Computed values

| Crystal | Symmetry | Case | Functional | Remark | Result |
|---|---|---|---|---|---|
| amorphous Al2O3 with 7.2 OH per nm² | - | reaction [C2H3O2]* + AlMe3 → Me* + [C2H3O2]AlMe2* (AlMe3 = trimethylaluminium) at a full inhibitor layer of acetic acid (bound by AcOH + OH* → C2H3O2* + H2O; 5.4 per nm²), less one molecule per cell,, 1.11 nm² cell, gas at 10 Pa | transition-state theory on rev-vdW-DF2//r2SCAN+rVV10 | not checked against measurements; a chelated product may be lower; one patch of a glass that a learned potential made; other bonds change too; the product can fall back, so it assumes a further step that takes 1 s; the reference layer relaxed to a lower form; the slab has a lower form; with estimated vibrations | log10 of the net turnover frequency in s⁻¹ at 150 °C, neglecting competing reactions -12.6; log10 of the net turnover frequency in s⁻¹ at 250 °C, neglecting competing reactions -13.1; log10 of the net turnover frequency in s⁻¹ at 350 °C, neglecting competing reactions -13.5 |
| Ru(0001) slab with an ordered (2×2) overlayer of O adatoms in threefold hcp positions (¼ monolayer) | - | reacted SiH3(NMe2) (split into C2H7NSi (on Ru) and 2 × H (on Ru)), areal coverage of 0.99 per square nanometer | r2SCAN on r2SCAN+rVV10 geometries | other products may be lower | Φ_(surface+adsorbate) 4.19 eV |
| one Br atom on unsupported monolayer graphene containing a six-atom ring vacancy with substitutional N at its 6 edge sites | - | - | rev-vdW-DF2 on r2SCAN+rVV10 geometries | r2SCAN+rVV10 missed the one such barrier measured; may not be converged; the atom probably desorbs more easily than it passes; partly strain, at r2SCAN+rVV10's lattice constant | penetration barrier through the sheet from the landing site 0.53 eV |
| clean (110) surface of RuAl | - | F atom (bonded to Al and Ru of the surface; one of 2 alike) of reacted CF3 (split into CF (on Ru) and 2 × F (on Al and Ru)), areal coverage of 1.00 per square nanometer | PBEsol ΔSCF on r2SCAN+rVV10 geometries | its lab check passed, but had no case like this; other products may be lower | E_B(F 1s) (E_F = 0, calibrated to one experimental line) 684.33 eV |
| amorphous InGaZnO_x (In/Ga/Zn molar ratio 1/2/1) | - | Zn atom (with a share of the trapped electrons; neighbours O at 1.95, 1.99 and 2.07 Å; nearest metal In at 2.67 Å; 1.75 Å from the defect) at an O vacancy holding one H (charge -1; as H on metal; the missing O was bonded to 3 Ga; nearest metals In at 1.6 Å, Zn at 1.7 Å, In at 2.6 Å, Ga at 2.7 Å and Zn at 3.9 Å) | r2SCAN | not checked against measurements; a learned potential made the glass; metals trap two of the electrons, and in HSE06 such forms are almost never as stable as charge +1; without the cell's charged background, about 0.2 eV higher per unit of positive charge; with the core hole its sign may differ | initial-state ΔBE(Zn 1s) vs. the Zn mean in the defect-free film 0.61 eV; initial-state ΔBE(Zn 1s) vs. the same atom without the defect 0.27 eV |
| 4H-SiC | P63mc | Ga on Si's site, 4H polytype, charge 0, spin 1/2, on the hexagonal site of Si, about C1 symmetry, nucleus: Si with 4 C at 1.87 to 1.91 Å, 1.87 Å from the atom with the most spin | PBEsol on HSE06 geometries | rough, as it's sensitive to the k-mesh; the isotropic part lacks core polarization | ²⁹Si a_iso 8.35 MHz; anisotropic ²⁹Si hyperfine constant b (A∥ = a + 2b) -1.44 MHz |
| surface reaction NH_ads → H_ads + N_ads on the mixed Hf–N termination of HfN(100) | - | - | rev-vdW-DF2 | not checked against measurements; the program warned about an electronic state | reaction energy for separately adsorbed reactants and products 0.97 eV |
| H loss from adsorbed cyclopentadienyl to give cyclo[CCHCHCHCH]* and H* on Rh(111) | - | - | harmonic transition-state theory on r2SCAN+rVV10//rev-vdW-DF2 | the same calculation in rev-vdW-DF2 missed its lab check on barriers; the slab's lower magnetic state isn't used | lg(k_fwd/s⁻¹) at 200 °C 2.6; lg(k_fwd/s⁻¹) at 300 °C 4.5; lg(k_fwd/s⁻¹) at 400 °C 5.9; log10(k_rev/s⁻¹) at 300 °C, per site at unit coverages 8.9 |